Calculated properties

GGA-PBEsol gives the $\mathrm{Ca_{Pd}}$ defect in pyrite-type palladium dinitride (on 1 of 8 sublattice sites) a calculated E$_{gap}$ (HOMO-LUMO) of 0.000 eV.

r²SCAN+D3(BJ)-ATM gives the neutral $\mathrm{Kr_{i}}$ defect in trigonal NaGeP (P3m1) (72-atom supercell, referenced to the pure elements) a ΔE$_{f}$ of 2.79 eV.

HSE gives a cubic Ca$_{2}$RuH$_{6}$(1 1 1) slab (Fm$\bar{3}$m) (t$_{film}$ = 8.2 Å) a γ$_{surf}$ of 0.55 J/m2.

mBEEF predicts that the neutral $\mathrm{Vac_{Am}}$ defect in fluorite americium(IV) oxide (24-atom host supercell, Am-rich regime) (remark: doubtful: it includes the strain energy of another functional's geometry) has a ΔE$_{f}$ of 9.96 eV.

GGA-PBEsol predicts that a trigonal In$_{3}$PAs$_{2}$(10$\bar{1}$0) slab (P$\bar{3}$m1) (t$_{film}$ = 13.7 Å) has a γ$_{surf}$ of 0.76 J/m2.

GGA-PBEsol predicts that B2 ScAl (Pm-3m) has an electronic density of states near the Fermi level (within about 0.4 eV) of 0.505 states/eV per atom, an arithmetic mean of the Voigt and Reuss shear moduli of 45.78 GPa, an isotropic Young's modulus in the Voigt–Reuss–Hill (VRH) scheme of 115.9 GPa, a c$_{11}$ of 100.2 GPa, a c$_{12}$ of 73.49 GPa and a c$_{44}$ of 97.50 GPa.

r²SCAN+SOC gives an orthorhombic YRhGe(1 1 0) slab (Pnma) (t$_{film}$ = 7.2 Å) a WF of 3.66 eV.

HSE predicts that trigonal HgZn$_{3}$Se$_{2}$Te$_{2}$ (P3m1) has a calculated largest E$_{g}$ near the Fermi energy of 0.545 eV and a calculated E$_{gap}$ (HOMO-LUMO) of 0.545 eV.